Calculations on orthorhombic KHgI3·H2O (Pna21, orthorhombic) with r2SCAN+rVV10 yield a mean Bader charge on potassium atoms of 0.86 e, a mean Bader charge on mercury atoms of 0.42 e, a mean Bader charge on oxygen atoms of -1.23 e, a mean Bader charge on hydrogen atoms of 0.59 e and a mean Bader charge on iodine atoms of -0.41 e.
Calculations on Pd2InGa2 (P-3m1) with r2SCAN yield a mean Bader charge on palladium atoms of -0.73 e, a mean Bader charge on indium atoms of 0.68 e and a mean Bader charge on gallium atoms of 0.39 e.